Calculated properties

Crystal  Space group  System  Method  Remark  Result
Sc4Rh2CoZn  R-3m  -  r2SCAN+SOC  -  density of states within about 0.4 eV of the Fermi energy 0.509 states/eV per atom
Pd2AuSnSb  P3m1  substitutional aluminum impurity at the tin site, substituted fraction x = 1/6  HSE06 hybrid DFT  -  density of states within about 0.4 eV of the Fermi energy 0.286 states/eV per atom
Ba3ZrRu2O9  P63/mmc  Bi substituting for Ru, 1 in 4  HISS  -  density of states within about 0.4 eV of the Fermi energy 0.164 states/eV per atom
Ag3Cu2Al2  R3m  -  r2SCAN meta-GGA  -  density of states within about 0.4 eV of the Fermi energy 0.275 states/eV per atom
Fe12PtPd3  Im-3m  Cd substituting for Pd, 1 in 6  DFT (PBEsol)  -  density of states within about 0.4 eV of the Fermi energy 1.149 states/eV per atom; spin polarization P close to the Fermi level -42.32 %; total spin moment per cell 65.37 μB; highest spin magnetic moment among all atomic sites 2.679 μB
Fe5Si3  P63/mcm  Al substituting for Fe (15-fold site), 1 in 20  r2SCAN meta-GGA  -  density of states within about 0.4 eV of the Fermi energy 0.623 states/eV per atom; spin polarization P close to the Fermi level -55.39 %; highest spin magnetic moment among all atomic sites 2.311 μB
Sc4Ru2ZnGa  R-3m  -  r2SCAN+D3(BJ)-ATM  -  density of states within about 0.4 eV of the Fermi energy 0.504 states/eV per atom
TiRu3O8  P2/m  neutral vacant oxygen site (site 1 of 4), 48-site supercell  HSE06 hybrid DFT  -  density of states within about 0.4 eV of the Fermi energy 0.229 states/eV per atom
Ti2ZnAl  P4/mmm  neutral vacant titanium site, 32-site supercell  r2SCAN meta-GGA  -  density of states within about 0.4 eV of the Fermi energy 0.866 states/eV per atom
Mo2PtC  P-3m1  substitutional sulfur impurity at the carbon site, substituted fraction x = 1/9  r2SCAN meta-GGA  -  density of states within about 0.4 eV of the Fermi energy 0.718 states/eV per atom
SrCo2PAs  I4mm  substitutional rhodium impurity at the cobalt site, substituted fraction x = 1/10  r2SCAN meta-GGA  -  density of states within about 0.4 eV of the Fermi energy 0.517 states/eV per atom; spin polarization P close to the Fermi level 22.00 %; total spin moment per cell 5.811 μB; highest spin magnetic moment among all atomic sites 0.694 μB
CaCu2Al  P63/mmc  -  r2SCAN+D4  doubtful  density of states within about 0.4 eV of the Fermi energy 0.432 states/eV per atom
YMn2Ge2  I4/mmm  neutral vacant yttrium site, 25-site supercell  optB88-vdW  -  density of states within about 0.4 eV of the Fermi energy 0.827 states/eV per atom; spin polarization P close to the Fermi level -23.34 %; total spin moment per cell 23.85 μB; highest spin magnetic moment among all atomic sites 2.523 μB
Sr5Cu3  Fmmm  -  HSE06 hybrid DFT  -  density of states within about 0.4 eV of the Fermi energy 0.583 states/eV per atom
Ti2Sn  P63/mmc  substitutional palladium impurity at the tin site, 25% Pd-doped  DFT (PBEsol)  -  density of states within about 0.4 eV of the Fermi energy 1.203 states/eV per atom
Li  Immm  -  HSEsol  -  density of states within about 0.4 eV of the Fermi energy 0.390 states/eV per atom